First-principles data

compound; case; method; remark; result
H-covered Si(001)-2×1; "reaction SnCl4(g) + H* → SnCl3* + HCl(g) (exchange with a surface group; the two bonds swap partners) at a surface Ge atom next to Ge, 2.36 nm² cell"; transition-state theory on r2SCAN+rVV10; "not checked against measurements; other bonds change too"; "log10 of the rate of crossing the barrier in s⁻¹ (from the gas at 1 Torr, per free site, 400 °C) -3.3; log10 of the rate of crossing the barrier in s⁻¹ (from the gas at 1 Torr, per free site, 600 °C) -2.0; log10 of the rate of crossing the barrier in s⁻¹ (from the gas at 1 Torr, per free site, 800 °C) -1.2; log10 of the rate of crossing the barrier in s⁻¹ (from the gas at 1 Torr, per free site, 1000 °C) -0.5; log10 of the rate constant of crossing the barrier in s⁻¹ (from the adsorbed state, 400 °C) 5.5; log10 of the rate constant of crossing the barrier in s⁻¹ (from the adsorbed state, 600 °C) 7.2"
H-Si(111) surface with each top Si atom singly terminated; etch step (*Si)SiH(OH)2 + HCl(g) → *SiH + SiHCl(OH)2(g) (HCl breaking the last Si-Si back bond), 1.15 nm² cell; transition-state theory on HSE06-D3(BJ)//r2SCAN+rVV10 with a ωB97M-V cluster correction; r2SCAN+rVV10 missed its lab check on barriers; "log10 of the rate of crossing the barrier in s⁻¹ (from the gas at 1 Torr, per free site, 25 °C) -18.0; log10 of the rate of crossing the barrier in s⁻¹ (from the gas at 1 Torr, per free site, 250 °C) -9.5; log10 of the rate of crossing the barrier in s⁻¹ (from the gas at 1 Torr, per free site, 600 °C) -4.8; log10 of the rate constant of crossing the barrier in s⁻¹ (from the adsorbed state, 25 °C) -12.4; log10 of the rate constant of crossing the barrier in s⁻¹ (from the adsorbed state, 250 °C) -2.3"